Simulation summary

Task: estimate the HSE06 result for orthorhombic RbKS [Pnma, no. 62].
Answer: theoretical bandgap energy 3.32 eV

Task: estimate the PET-OMat-S (machine-learned potential) result for cubic ZnNi$_{3}$S$_{4}$ [P$\bar{4}$3m, no. 215].
Answer: longitudinal wave velocity of the polycrystalline aggregate 3.799 km/s, shear sound speed (polycrystalline) 2.057 km/s and Debye characteristic temperature from elastic data 267.8 K

Q: What does PBEsol give for orthorhombic Nb$_{2}$WVSe$_{8}$ [Cmmm, no. 65]?
A: The formation energy is -0.50 eV atom⁻¹.

Task: estimate the r2SCAN result for ScIn2AlN4 [P4/mmm].
Answer: theoretical minimum direct energy gap 1.925 eV

Q: What does RPA@r2SCAN give for LiNbO3-type ZnGeO$_{3}$?
A: The formation energy is -1.77 eV atom⁻¹.

Task: estimate the HSE06 result for In4Al2P3Sb2As [R3] (-2.25% biaxial strain in the (10-10) plane, other dimensions held).
Answer: theoretical bandgap energy 0.58 eV

Q: What does HSE06 give for orthorhombic Sc$_{2}$Cu$_{2}$Al$_{2}$InSn [Cmmm, no. 65] (ε$_{biax}$ = +2.25% in the (100) plane)?
A: The DOS within ~0.2 eV of E$_{F}$ is 0.364 states/eV per atom and the mean in-plane stress (negative in compression) is 3.602 GPa.

Q: What does PET-OMat-S (machine-learned potential) give for hexagonal Zr$_{2}$SnP [P6$_{3}$/mmc, no. 194]?
A: The formation energy is -1.00 eV atom⁻¹.

Task: estimate the r2SCAN result for triclinic RbKH$_{2}$S$_{2}$O$_{6}$ [P1, no. 1] (+3% uniaxial strain parallel to [001]).
Answer: E$_{strain}$ 0.647 meV atom⁻¹ and uniaxial stress (+ tensile, − compressive) 0.714 GPa

Task: estimate the r2SCAN result for trigonal Nb$_{3}$CoNi$_{2}$Si$_{3}$ [P3m1, no. 156] (biaxially strained by +1% in the (0001) plane, cell otherwise fixed).
Answer: mean distance to the closest neighbouring atom 2.387 Å, smallest first-neighbour distance of cobalt 2.347 Å and longest Co–neighbour distance in the first coordination sphere 2.484 Å

Q: What does MACE-MPA-0 (machine-learned potential) give for CsCoS2 [R3m] (on the lattice of CsIrS2)?
A: The Hill shear modulus is 26.14 GPa, the Young's modulus E in the Hill approximation is 63.34 GPa, the C11 is 71.94 GPa, the C12 is 20.38 GPa, the C13 is 11.77 GPa and the C33 is 99.13 GPa.

Task: estimate the SOGGA11 result for Ce2Pt4ZnSn3 [P-4m2] (-1.5% biaxial strain in the (110) plane).
Answer: DOS within ~0.2 eV of E$_{F}$ 1.940 states/eV per atom, DOS spin polarization near E$_{F}$ 61.17 % and maximum local spin moment 0.674 μB

Q: What does evGW0@PBEsol give for monoclinic AsS$_{2}$ [C2/m, no. 12]?
A: The theoretical bandgap energy is 1.46 eV.

Task: estimate the PBEsol result for orthorhombic Au$_{2}$ScInS$_{4}$ [P222$_{1}$, no. 17].
Answer: V/N 22.8 Å^3/atom

Task: estimate the r2SCAN result for rhombohedral Sc$_{4}$PdCu$_{2}$Ga [R$\bar{3}$m, no. 166] (biaxially strained by +1% in the (11$\bar{2}$0) plane, cell otherwise fixed).
Answer: DOS within ~0.2 eV of E$_{F}$ 0.678 states/eV per atom, E$_{strain}$ 2.288 meV atom⁻¹ and mean in-plane stress (negative in compression) 2.190 GPa

Q: What does r2SCAN give for Au2Cu [Fmmm] (I4mm order)?
A: The k at 589 nm is 3.026 and the k at 193 nm is 1.512.

When Kr (solid, Fm-3m) at ambient pressure is measured, the electron mass is 0.5 m_e (from Wannier series of methyl iodide impurity, impurity absorption spectra).
Q: What does rVV10 give for hexagonal Kr [P6$_{3}$/mmc, no. 194] (at 1.5 GPa)?
A: The average electron effective mass is 0.38 m0.

Q: What does PBEsol+DMFT give for monoclinic Co$_{2}$Ni$_{3}$Pd$_{3}$ [P2/m, no. 10] (-2% uniaxial strain parallel to [010])?
A: The largest paramagnetic-state d-shell local moment at long times is 1.524 μB, the largest unscreened (instantaneous) d-shell local moment is 1.871 μB and the mass enhancement m*/m is 3.339.

In experiments on Ar (solid), the band gap is 14.2 eV (ionization to conduction band bottom).
Q: What does HISS give for bcc Ar [Im-3m]?
A: The theoretical bandgap energy is 11.06 eV.

Task: estimate the r2SCAN result for rhombohedral ZnInPSe [R3m, no. 160].
Answer: average electron effective mass 0.11 m0

Q: What does PBEsol give for tetragonal Sr$_{3}$TiFe$_{2}$O$_{9}$ [P4/mmm, no. 123] (-0.8% uniaxial strain parallel to [110])?
A: The DOS within ~0.4 eV of E$_{F}$ is 0.201 states/eV per atom, the DOS spin polarization near E$_{F}$ is -31.92 %, the maximum local spin moment is 2.666 μB, the E$_{strain}$ is 0.677 meV atom⁻¹ and the uniaxial stress (+ tensile, − compressive) is -2.204 GPa.

Q: What does PBEsol give for tetragonal HfTiZr$_{4}$Sn$_{4}$ [P4/m, no. 83]?
A: The K$_{0}$ is 117 GPa.

Q: What does MACE-MPA-0 (machine-learned potential) give for tetragonal ScZrP$_{2}$ [P4/mmm, no. 123]?
A: The E − E(R$\bar{3}$m ordering) is 1.087 meV atom⁻¹.

Task: estimate the HSE06@PBE result for KPbBr3 [Pnma].
Answer: theoretical minimum direct energy gap 4.229 eV

Q: What does vdW-DF3-opt2 give for KHgH3 [Pm-3m]?
A: The DOS within ~0.2 eV of E$_{F}$ is 0.119 states/eV per atom.

Q: What does r2SCAN give for Sc2PdSi2 [C2/m] (+2.4% uniaxial strain along [001])?
A: The V/N is 17.5 Å^3/atom.

Task: estimate the PET-MAD-S 1.6 (machine-learned potential) result for tetragonal Pt$_{4}$Cd$_{2}$InGa [P4/mmm, no. 123].
Answer: Hill shear modulus 39.90 GPa, Young's modulus E in the Hill approximation 109.6 GPa, C11 186.8 GPa, C12 114.8 GPa, C13 129.2 GPa and C33 176.1 GPa

Task: estimate the PBEsol result for tetragonal MnNi$_{2}$As [P4/mmm, no. 123] (ε$_{biax}$ = -0.8% in the (001) plane).
Answer: V/N 11.5 Å^3/atom

Q: What does SevenNet-l3i5 (machine-learned potential) give for trigonal BaAl$_{2}$Ti$_{2}$O$_{8}$ [P$\bar{3}$, no. 147]?
A: The formation energy is -3.08 eV atom⁻¹.

Task: estimate the HSE06 result for B2 TiCo [Pm$\bar{3}$m, no. 221] (remark: doubtful).
Answer: net spin moment 0.46 μB/atom

Task: estimate the r2SCAN result for orthorhombic Sc$_{6}$IrCo$_{5}$ [Cmmm, no. 65].
Answer: net spin moment 0.11 μB/atom

Q: What does r2SCAN give for tetragonal TiCo$_{4}$Al$_{3}$ [I4/mmm, no. 139] (at 9 GPa)?
A: The net spin moment is 0.16 μB/atom.